Calculated properties

UCrC2 in Pnma, (112) surface plane by r2SCAN → work function φ 3.82 eV
In2TeSe4 in I4/m, (110) surface plane by r2SCAN+rVV10 (remark: about 0.6 eV more on a face of like energy) → electron affinity E_ea calculated with a semilocal XC functional 4.06 eV, semilocal ionization energy 5.68 eV
HfNbGe in Pnma by r2SCAN → mass per unit volume 10.46 g/cm³, energy above the convex hull of competing phases -48 meV/atom, cohesive energy (E_coh) 6.25 eV atom⁻¹, electronic DOS g(E_F) 0.46 per eV per atom
Tm2Ti2O7 in Fd-3m by HSE06 (remark: 4f moments left out) → magnetic moment 0.00 μB/atom
Ba2BiIrO6 in R-3 by r2SCAN (remark: the magnetic order is undecided) → maximum on-site magnetic moment 0.88 μB, volume magnetization μ_0M 0.15 T, magnitude of the spin polarisation P at the Fermi energy 100 %, magnetic energy difference ΔE = E_other − E_FM (lowest-energy other order) -3 meV per magnetic atom
CoSi4 in I4/mmm by PBEsol → magnetic moment 0.00 μB/atom
ScHfNb2C4 in R-3m by r2SCAN → atomic volume 11.8 Å^3/atom
CuMg2GaSe4 in I-42m by r2SCAN+rVV10 → ΔE_f -0.97 eV atom⁻¹
Si2Te in I4/mmm by r2SCAN → atomic volume 26.5 Å^3/atom
Hf36RhSn18P17 in P-3m1 by r2SCAN → mass per unit volume 10.29 g/cm³, energy above the convex hull of competing phases 86 meV/atom, cohesive energy (E_coh) 5.72 eV atom⁻¹, electronic DOS g(E_F) 0.62 per eV per atom
MnAl2O4 spinel in Fd-3m, (100) surface by r2SCAN+U+rVV10 → specific surface energy 1.69 J/m^2
B2 AuZn in Pm-3m, neutral Zn vacancy by r2SCAN → vacancy-induced Δμ_tot 0.00 μB
Sr2Au5Sn3 in Ibam by r2SCAN → mass per unit volume 10.28 g/cm³, energy above the convex hull of competing phases 8 meV/atom, cohesive energy (E_coh) 3.62 eV atom⁻¹, electronic DOS g(E_F) 0.37 per eV per atom
Mg2Co3O8 in R-3m by r2SCAN → theoretical band gap 0.21 eV
In6MoO12 in R-3, point defect Ni(In) by r2SCAN, against HSE06's band edges → depth of the donor charge transition level from the CBM 2.36 eV, acceptor level above the VBM 2.08 eV, depth of the defect's deepest level from the nearer band edge 1.59 eV
MnMoTeO6 in P21212 by r2SCAN+U+rVV10 → modulus of elasticity in shear 32 GPa, tensile modulus 83 GPa
Zr3GeO8 in I-42m by an optimally tuned hybrid with spin-orbit coupling → theoretical band gap 6.25 eV
Sc3MgAg4 in P4/mmm by r2SCAN → mass per unit volume 6.28 g/cm³, energy above the convex hull of competing phases 12 meV/atom, cohesive energy (E_coh) 3.41 eV atom⁻¹, electronic DOS g(E_F) 0.66 per eV per atom
Ti3InC2 MAX phase by r2SCAN → modulus of elasticity in shear 122 GPa, tensile modulus 292 GPa
AgZn2AlTe4 in I-42m by r2SCAN → mass per unit volume 5.44 g/cm³, energy above the convex hull of competing phases 5 meV/atom, cohesive energy (E_coh) 2.81 eV atom⁻¹
zinc-blende AlAs in F-43m, (311) surface by r2SCAN (remark: may be polar) → specific surface energy 1.14 J/m^2
Sr2MnSbO6 in I4/m by r2SCAN+U → maximum on-site magnetic moment 3.34 μB, volume magnetization μ_0M 0.37 T, magnetic energy difference ΔE = E_other − E_FM (lowest-energy other order) 8.4 meV per magnetic atom
SrSiTeO6 in P312 by HSE06 → theoretical direct gap E_g^dir 5.72 eV
InGa3O6 in Cm by B3LYP → ΔE_f -1.84 eV atom⁻¹